r²SCAN gives a W substitutional on In (W_In) in bixbyite In2O3 (charge +3, on the In site with 6 O at 2.13 to 2.23 Å) (remark: such values missed their lab check, which had only other elements) an initial-state ΔE_B(In 3d) w.r.t. perfect crystal (avg. of 4 atoms at r = 3.4 Å from defect center, lower-valued of 2 site types at this r) of 1.15 eV, an initial-state In 3d core-level binding energy shift relative to the pristine crystal, averaged over 2 atoms at 3.4 Å from the defect center (higher value of 2 inequivalent site types at that distance) of 1.25 eV and a defect-induced change in the 3d binding energy of one indium atom 3.9 Å from the center of the defect (initial-state model, relative to the perfect crystal) of 1.03 eV.

r²SCAN predicts that a vacancy of Zn next to interstitial H in InGaZnO4 (space group P2/m) (Ga and Zn ordered in rows, charge -1) (remark: such values missed their lab check, which had only other elements) has an initial-state E_B(defective) − E_B(pristine) for In 3d, averaged over 3 atoms 3.2 Å from the defect center of -0.05 eV, an initial-state E_B(defective) − E_B(pristine) for Zn 2p, averaged over 2 atoms 3.3 Å from the defect center of -0.44 eV, an initial-state E_B(defective) − E_B(pristine) for Ga 2p, averaged over 2 atoms 3.4 Å from the defect center of -0.49 eV, a defect-induced change in the 2p binding energy of one zinc atom 3.4 Å from the center of the defect (initial-state model, relative to the perfect crystal) of -0.58 eV and an initial-state E_B(defective) − E_B(pristine) for Ga 2p, averaged over 2 atoms 3.5 Å from the defect center of -0.63 eV.

r²SCAN gives a Zn substitutional on Ga (Zn_Ga) in CuAu-type In0.5Ga0.5As (In and Ga in alternate (001) planes (the real alloy is mostly random), charge -1) (remark: such values missed their lab check, which had only other elements; one k-point can split like atoms by about 0.3 eV) an initial-state E_B(defective) − E_B(pristine) for In 3d, averaged over 6 atoms 4.1 Å from the defect center of -0.26 eV, an initial-state E_B(defective) − E_B(pristine) for Ga 2p, averaged over 3 atoms 4.1 Å from the defect center of -0.28 eV, a defect-induced change in the 2p binding energy of one gallium atom 4.2 Å from the center of the defect (initial-state model, relative to the perfect crystal) of -0.28 eV and a defect-induced change in the 3d binding energy of one indium atom 4.2 Å from the center of the defect (initial-state model, relative to the perfect crystal) of -0.26 eV.